a freestanding (111)-oriented monoclinic Hf0.5Zr0.5O2 (P21/c) thin film with a thickness of 5 cation layers (layered Hf/Zr ordering, 4 adsorbed H2O per face, 49 Å² surface cell) was studied in r²SCAN+rVV10 (remark: not checked against measurements; sensitive to the arrangement of H), where its interlayer spacing between cation layers 1 and 2 (numbered from the surface with the higher vacuum level) equals 2.830 Å, its interlayer spacing between cation layers 2 and 3 (numbered from the surface with the higher vacuum level) equals 2.830 Å, its interlayer spacing between cation layers 3 and 4 (numbered from the surface with the higher vacuum level) equals 2.829 Å and its interlayer spacing between cation layers 4 and 5 (numbered from the surface with the higher vacuum level) equals 2.832 Å.
Within HSE06 on r²SCAN geometries, an O atom (bonded to 3 Ga; 2.88 Å from the defect) at an O vacancy (charge +2; the missing O was bonded to 1 In and 2 Ga; nearest metals Ga at 2.3 Å, In at 2.3 Å, Ga at 2.8 Å, Ga at 3.2 Å and Ga at 3.2 Å) in amorphous In-Ga-Zn oxide (In:Ga:Zn = 1:3:2) (remark: such values missed their lab check; a learned potential made the glass) is found to have a C_Q (e²qQ/h) of ¹⁷O of 5.15 MHz.
the gas-phase reaction RhCp(CO)2 → Rh(CO)2 + Cp was studied in ωB97M-V//PBE0-D3(BJ) (remark: not checked against measurements; unsure, as CCSD(T) disagrees), where its reaction enthalpy at 298 K equals 368.8 kJ/mol.
Within r²SCAN+rVV10, 4-atom Au nucleus on an Ag(111) substrate (most stable structure that is 3D or stands on the surface) is found to have a min. d(Au–Au), intracluster of 2.69 Å, a shortest bond length to surface Ag of 2.71 Å, a Q_Bader of the cluster of -0.70 e, a Hirshfeld-partitioned net spin moment on the supported cluster of 0.0 Bohr magnetons and a cluster–support adhesion energy, E_adh (gas-phase cluster fixed in the adsorbed geometry as reference, positive for binding) of 7.15 eV.
Within scalar-relativistic r²SCAN, a pair of neutral Xe and La atoms in vacuum (energetically most favorable electronic state identified) is found to have an ε_HOMO(R = 2.4 Å) of -2.58 eV, an ε_HOMO(R = 2.6 Å) of -2.69 eV, an ε_HOMO(R = 2.8 Å) of -2.79 eV, an ε_HOMO(R = 3 Å) of -2.58 eV, an ε_HOMO(R = 3.25 Å) of -2.67 eV and an ε_HOMO(R = 3.5 Å) of -2.76 eV.
Within LAK on r²SCAN geometries, an O atom (bonded to 3 In; 3.01 Å from the defect) at an O vacancy holding two H (charge +2; as one H on metal and a hydroxyl; the missing O was bonded to 3 In and 1 Ga; nearest metals Ga at 1.7 Å, In at 2.3 Å, In at 2.6 Å, In at 2.9 Å and In at 3.3 Å) in amorphous In-Ga-Zn oxide (In:Ga:Zn = 3:1:1) (remark: such values missed their lab check; a learned potential made the glass) is found to have a C_Q (e²qQ/h) of ¹⁷O of 4.07 MHz.
Within LAK on r²SCAN geometries, an In atom (neighbours O at 2.09, 2.10, 2.13, 2.14 and 2.15 Å; nearest metal Ga at 3.30 Å; 5.22 Å from the defect) at an O vacancy (charge +1; the missing O was bonded to 1 In, 1 Ga and 2 Zn; nearest metals Zn at 2.1 Å, Zn at 2.1 Å, In at 2.5 Å, Ga at 2.9 Å and Ga at 3.2 Å) in amorphous In-Ga-Zn oxide (In:Ga:Zn = 3:1:2) (remark: a learned potential made the glass; it may ionize in a larger cell; this form is never the stable one in HSE06) is found to have a l = 0 component of the spin population in the atom's PAW augmentation sphere of 0.006 electrons, a p-projected spin density integrated over the atomic PAW sphere of 0.001 electrons and a d-projected spin population within the atomic PAW sphere of 0.001 electrons.
An O atom (of a hydroxyl; neighbours In at 2.21 Å (which has 6 O), In at 2.32 Å (6 O), In at 2.34 Å (5 O); H at 0.993 Å; 0.99 Å from the defect) at interstitial H (charge +1; as a hydroxyl; nearest metals In at 2.5 Å, Ga at 2.7 Å, In at 2.7 Å, In at 2.9 Å and Ga at 2.9 Å) in amorphous multicomponent oxide with In, Ga and Zn cations in a mole ratio of 2:1:2 (smeared by 1 eV, energy axis anchored to the peak position measured for ZnO) was studied in r²SCAN with a full core hole (remark: such values missed their lab check; a learned potential made the glass), where its onset energy of the oxygen K-edge NEXAFS spectrum at the 0.25 Mb level equals 533.27 eV, its spectral centroid Ec of the oxygen K-edge absorption in the range 528 to 548 eV equals 539.09 eV, its position of the 1st of 2 absorption peaks at the O K edge equals 534.7 eV and its hν at the 2nd of 2 O K-edge absorption maxima equals 538.6 eV.
Within rev-vdW-DF2, the band of the O-H stretch of OH bonded to two Hf (one mode per cell) at the reacting site after the step O-H* + HfCl4 → O-HfCl3* + HCl on OH-covered monoclinic HfO2(-111) (2.3 terminal OH nm⁻², 2.3 bridging OH nm⁻²) (cell area 1.3 nm²) (remark: not checked against measurements; the product may have lower forms) is found to have an infrared intensity per cell for polarization perpendicular to the surface of 1.1 km/mol.
V_O in amorphous Ga-Zn-O (Ga:Zn = 1:2 at. ratio) (156-atom cell, configuration 3) was studied in hybrid DFT (HSE06) (remark: a learned potential made the glass; not checked against measurements; corrected for the glass's own relaxation), where its migration energy for long-range transport measured from the global-minimum site, charge state +2 equals 1.32 eV.
Within rev-vdW-DF2, CH3CHNHCH3* → CH3CNHCH3* + H* on Ru(10-15) (remark: this method missed its lab check) is found to have an energy barrier for the surface reaction from the adsorbed initial state of 0.54 eV.
Within transition-state theory on rev-vdW-DF2//r²SCAN+rVV10, the reaction O-[C4H12NSi]* + Mo(NtBu)2(NMe2)2 → O-Mo(NtBu)2(NMe2)* + [C4H12NSi]NMe2 (Mo(NtBu)2(NMe2)2 = bis(tert-butylimido)bis(dimethylamido)molybdenum) at a full inhibitor layer of bis(dimethylamino)dimethylsilane (bound by SiMe2(NMe2)2 + H* → SiC4H12N* + C2H7N; 1.8 per nm²), less one molecule per cell, on amorphous Al2O3 surface with an OH density of 7.2 nm⁻² (supercell area 1.11 nm², p_gas = 10 Pa) (remark: not checked against measurements; an unconfirmed saddle; crowded by its periodic images; one patch of a glass that a learned potential made; other bonds change too; the slab has a lower form; with estimated vibrations) is found to have a log10 of the net turnover frequency in s⁻¹ at 150 °C, neglecting competing reactions of -16.3, a log10 of the net turnover frequency in s⁻¹ at 250 °C, neglecting competing reactions of -14.7 and a log10 of the net turnover frequency in s⁻¹ at 350 °C, neglecting competing reactions of -13.5.